compound	system	method	remark	result
amorphous Ge23Sn14Te32Se31	-	r²SCAN+rVV10	a learned potential made the glass; its conductivities tend to be high	Cahill minimum lattice thermal conductivity at room temperature 0.26 W/mK; Cahill-Pohl minimum thermal conductivity at high temperature 0.27 W/mK; longitudinal sound speed cL 2.34 km/s; shear-wave velocity VS 1.22 km/s
melt-quenched amorphous As–Te–Se (5 at.% As, 27 at.% Te and 68 at.% Se)	-	r²SCAN+rVV10	a learned potential made the glass	cv (harmonic, 100 K) 0.208 kJ/(kg K); cv (harmonic, 150 K) 0.237 kJ/(kg K); cv (harmonic, 200 K) 0.251 kJ/(kg K); cv (harmonic, 250 K) 0.257 kJ/(kg K); cv (harmonic, 300 K) 0.261 kJ/(kg K); cv (harmonic, 400 K) 0.266 kJ/(kg K)
amorphous As29Sb22Se30Te19	-	r²SCAN+rVV10	a learned potential made the glass; this method failed its lab check; its conductivities tend to be low	κ at room temperature in the Allen-Feldman model 0.146 W/mK; 300 K thermal diffusivity 0.112 mm²/s
melt-quenched amorphous ZrAlO (atomic ratio Zr:Al:O = 18.2:18.2:63.6)	O-site Si	HSE	this method missed its lab check; a learned potential made the glass; only 3 of 6 sites gave a value	σ[ε_vert(0→-1) − E_VBM] over sites 0.02 eV; σ[ε_vert(-1→-2) − E_VBM] over sites 0.68 eV
amorphous Si81La19 oxide	-	r²SCAN+rVV10	a learned potential made the glass	average La Born effective charge Z* 3.80 e; average O Born effective charge Z* -1.75 e; average Si Born effective charge Z* 3.26 e
amorphous Si84Al16 oxynitride with 60% N	-	r²SCAN	a learned potential made the glass	static dielectric constant 7.882
melt-quenched amorphous Zn-In-Sn-O (cation ratio Zn:In:Sn = 76:16:8)	-	r²SCAN+rVV10	a learned potential made the glass	ρ 5.964 g/cm3; Young's modulus E 100.615 GPa; average cation coordination number 4.513; mean bond length ⟨d⟩ 2.026 Å; formation energy E_f -1.611 eV per atom
amorphous Ta72Ga17Hf11 oxide	-	r²SCAN+rVV10	a learned potential made the glass	average Ga Born effective charge Z* 3.37 e; average Hf Born effective charge Z* 5.39 e; average O Born effective charge Z* -2.37 e; average Ta Born effective charge Z* 5.88 e
melt-quenched amorphous SiAlTaOx (Si:Al:Ta = 83:12:5)	-	r²SCAN	a learned potential made the glass	theoretical bandgap with tail states 4.216 eV
amorphous Ti61Si39 oxide	-	r²SCAN+rVV10	a learned potential made the glass	cv (harmonic, 500 K) 0.867 kJ/(kg K); cv (harmonic, 600 K) 0.911 kJ/(kg K)
amorphous Ge42S33Se25	-	r²SCAN	a learned potential made the glass	static dielectric constant 13.879
melt-quenched amorphous GaInSiOx (Ga:In:Si = 66:23:11)	-	r²SCAN	a learned potential made the glass	static dielectric constant 11.119
a-Ni–Mo–W (50 at.% Ni, 32 at.% Mo and 18 at.% W)	-	r²SCAN	a learned potential made the glass; some cells are partly ordered	cv (harmonic, 100 K) 0.162 kJ/(kg K); cv (harmonic, 150 K) 0.209 kJ/(kg K); cv (harmonic, 200 K) 0.231 kJ/(kg K); cv (harmonic, 250 K) 0.243 kJ/(kg K); cv (harmonic, 300 K) 0.250 kJ/(kg K); cv (harmonic, 400 K) 0.258 kJ/(kg K)
melt-quenched amorphous Si-Sr-O-N (cation ratio Si:Sr = 69:31, N/(N+O) = 0.6)	-	r²SCAN+rVV10	a learned potential made the glass	ρ 3.497 g/cm3; Young's modulus E 122.358 GPa; average cation coordination number 4.912; mean bond length ⟨d⟩ 2.138 Å; formation energy E_f -1.960 eV per atom
amorphous Zn40Sn23Al21In16 oxide	-	r²SCAN	a learned potential made the glass	static dielectric constant 13.156
amorphous Ge31Se53Te16	-	r²SCAN+rVV10	a learned potential made the glass; this method failed its lab check; its conductivities tend to be low	harmonic (Allen-Feldman) thermal conductivity at 600 K 0.151 W/mK